Computed values

formula & space group & system & functional & remark & result \\
\hline
amorphous phase of Nb2O5 & - & one He atom, lowest-energy site in one cell, centered 2.65 Å from the nearest atom of the pristine glass, shortest contact He–O 2.68 Å & rev-vdW-DF2 on r²SCAN+rVV10 geometries & not checked against measurements; a learned potential made the glass & incorporation energy relative to the isolated gas species (negative if bound) 0.01 eV \\
interstitial Al atom in amorphous SiOC with 9% C and no H & - & net charge 0, mean of per-cell minimum-energy sites & r²SCAN & not checked against measurements; the glass is a bond-switching model & E_sol (ref. bulk Al) 0.67 eV; incorporation energy relative to an isolated Al atom -2.92 eV \\
TiAl3 & I4/mmm, No. 139 & silver-for-titanium substitution (AgTi) & RPBE on r²SCAN geometries & not checked against measurements & defect formation energy of dissolved Ag, chemical potentials fixed by bulk Ag and bulk Ti 1.98 eV \\
CoSi$_{2}$ & Fm$\bar{3}$m & substitutional Na on the Co site & optB86b-vdW on r²SCAN geometries & not checked against measurements & defect formation energy of dissolved Na, chemical potentials fixed by bulk Na and bulk Co 4.89 eV \\
extra calcium atom in organosilicate glass (SiCOH) in which every Si bears one methyl group & - & net charge 0, mean of per-cell minimum-energy sites & HSE06 on r²SCAN geometries & not checked against measurements; the glass is a bond-switching model & incorporation energy relative to an isolated Ca atom -1.53 eV \\
amorphous SiOCN containing 11 atomic percent hydrogen (modeled as Si40O40N18C10H14) & - & one HCl molecule, lowest-energy site in one cell, centered 2.78 Å from the nearest atom of the pristine glass, shortest contact H–O 1.80 Å & rev-vdW-DF2 on r²SCAN+rVV10 geometries & not checked against measurements; the glass is a bond-switching model; for the intact gas, which may also react with the glass & incorporation energy relative to the isolated gas species (negative if bound) -0.48 eV \\
ZrN & Fm-3m & Cu on N's site, rich limits set by the pure elements or spontaneous vacancies, ignoring other compounds & PBEsol on r²SCAN geometries & not checked against measurements & heat of solution of bulk copper at the Zr-rich limit 2.43 eV; heat of solution of bulk copper at the N-rich limit 5.40 eV \\
Mo_i in amorphous Si4O5N2 & - & +3 charge state, Fermi level at the middle of the gap, averaged over supercells using the most stable site in each & HSE06 on r²SCAN geometries & not checked against measurements; a learned potential made the glass & incorporation energy relative to an isolated Mo atom 1.28 eV \\